Calculated properties

formula  symmetry  functional  result  observed
Ti5VC6  C2/m  DFT-PBEsol  a 5.226 Å; unit-cell edge length b 9.054 Å; lattice parameter c 5.227 Å; D_calc 5.161 g/cm^3; mean distance to the closest neighbouring atom 2.119 Å; β angle of the conventional unit cell 109.5 deg  -
corundum-type In2O3  R-3c  SCAN  calculated smallest valence-to-conduction band gap at the same k-point 1.717 eV  In2O3 (cubic, Ia-3): band gap = 2.8 eV (direct)